According to DFT-HSE06, rhombohedral Ga<sub>5</sub>N<sub>2</sub>As<sub>3</sub> (R3m) (lattice fixed to that of Ga<sub>5</sub>N<sub>2</sub>P<sub>3</sub>) has a DOS within ~0.2 eV of E<sub>F</sub> of 0.045 states/eV per atom.

According to TPSS, Sc3Sb2S (Immm) has a DOS within ~0.2 eV of E<sub>F</sub> of 0.373 states/eV per atom.

At the HSE12s+SOC level, tetragonal HfCo<sub>2</sub>Si<sub>2</sub> (I4/mmm) shows a DOS within ~0.2 eV of E<sub>F</sub> of 0.280 states/eV per atom.

At the DFT-PBEsol level, Au2In2SnSb (R3m) shows a DOS within ~0.2 eV of E<sub>F</sub> of 0.336 states/eV per atom, a Voigt–Reuss–Hill shear modulus of 11.22 GPa, a Young's modulus E in the Hill approximation of 32.07 GPa, an elastic modulus C<sub>11</sub> of 92.35 GPa, an elastic modulus C<sub>12</sub> of 64.07 GPa and an elastic modulus C<sub>13</sub> of 70.14 GPa.

According to MN15-L, infinite-layer LaNiO<sub>2</sub> ((100) in-plane biaxial strain of -1%) has a DOS within ~0.2 eV of E<sub>F</sub> of 0.155 states/eV per atom, a Fermi-surface average of v<sub>F</sub> of 5.122 10⁵ m/s, a spin polarisation near the Fermi level of -33.90 % and a largest on-site spin moment of 1.089 Bohr magnetons.

According to SCAN, Ti4InSnC2 (P-6m2) has a DOS within ~0.2 eV of E<sub>F</sub> of 0.349 states/eV per atom.

At the r2SCAN+rVV10 level, stannite Cu<sub>2</sub>MnSnSe<sub>4</sub> ((001) in-plane biaxial strain of +1%) shows a DOS within ~0.2 eV of E<sub>F</sub> of 0.044 states/eV per atom, a spin polarisation near the Fermi level of 58.11 % and a largest on-site spin moment of 4.409 Bohr magnetons.

According to DFT-HSE06, tetragonal Nb<sub>3</sub>Ru<sub>4</sub>Al (I4/mmm) has a DOS within ~0.2 eV of E<sub>F</sub> of 0.510 states/eV per atom.

According to DFT-HSE06, tetragonal Mg<sub>2</sub>YSi<sub>2</sub> (P4/mmm) ((001) in-plane biaxial strain of -1.6%) has a DOS within ~0.2 eV of E<sub>F</sub> of 0.258 states/eV per atom, an energy difference ΔE with respect to the unstrained lattice of 6.137 meV per atom and a mean in-plane normal stress in the tension-positive convention of -3.031 GPa.

At the HISS level, orthorhombic TaRh<sub>2</sub> (Cmcm) ((010) in-plane biaxial strain of -1.2%) shows a DOS within ~0.2 eV of E<sub>F</sub> of 0.403 states/eV per atom, an energy difference ΔE with respect to the unstrained lattice of 6.139 meV per atom and a mean in-plane normal stress in the tension-positive convention of -5.594 GPa.

At the DFT-HSE06 level, tetragonal AgPdAu<sub>6</sub> (I4/mmm) (remark: doubtful) shows a DOS within ~0.2 eV of E<sub>F</sub> of 0.283 states/eV per atom.

According to DFT-HSE06, tetragonal CaPdCuP<sub>2</sub> (I-4m2) has a DOS within ~0.2 eV of E<sub>F</sub> of 0.172 states/eV per atom.

At the DFT (LDA) level, B8 AlP shows a DOS within ~0.2 eV of E<sub>F</sub> of 0.180 states/eV per atom and a Fermi-surface average of v<sub>F</sub> of 5.826 10⁵ m/s.

According to SCAN, cubic SrPbFeBiO<sub>6</sub> (F-43m) (remark: not the ground state) has a DOS within ~0.2 eV of E<sub>F</sub> of 0.107 states/eV per atom, a spin polarisation near the Fermi level of 44.84 % and a largest on-site spin moment of 2.872 Bohr magnetons.

At the DFT-HSE06 level, tetragonal CaMg<sub>2</sub>Cd<sub>2</sub> (I4/mmm) shows a DOS within ~0.2 eV of E<sub>F</sub> of 0.498 states/eV per atom.

At the MGGAC level, NbRuIrCo (Pmmm) (at 4.5 GPa) shows a DOS within ~0.2 eV of E<sub>F</sub> of 0.703 states/eV per atom and a Fermi-surface average of v<sub>F</sub> of 4.525 10⁵ m/s.